Within r²SCAN+rVV10, rhombohedral K4ZnP2 in No. 166 is found to have a ρ of 2.01 g cm⁻³, a ΔE vs. competing phases of -60 meV/atom and a cohesive energy of 2.30 eV per atom.

Within r²SCAN+rVV10, BrF2 in P1 is found to have a ρ of 3.72 g cm⁻³ and a cohesive energy of 1.89 eV per atom.